r2SCAN on r2SCAN+rVV10 geometries run on Mo-site-doped 2H-MoTe2 (P63/mmc) with an atomic ratio Ta/(Mo + Ta) of 2% (2.6×10²⁰ cm⁻³), bulk layered compound, periodic impurities in the neutral charge state, lattice vectors from r2SCAN+rVV10 before doping, SOC off (remark: the same calculation in HSE06 missed its lab check; the sampled k-points may miss some valleys) finished: optical effective mass of the holes = 1.39 m_e, unscreened plasma energy = 0.508 eV
HSE06 on r2SCAN geometries run on beryllium-doped InAlP2 (P-4m2) containing 6.8×10²⁰ cm⁻³ of substitutional Be_In (6.25% of that sublattice), ordered alloy supercell, periodic charge-neutral doping, pristine r2SCAN lattice constants, SOC not included (remark: this method missed its lab check) finished: optical effective mass of the holes = 0.623 m_e, unscreened plasma energy = 1.23 eV